Computed values

Within RPBE-D3//r2SCAN+rVV10, CH2 adsorbed on bare monoclinic ZrO2(-111) (coverage 0.75 per nm², intact) (remark: not checked against measurements) is found to have an electronic adsorption energy ΔE_ads, exothermic negative of -2.92 eV.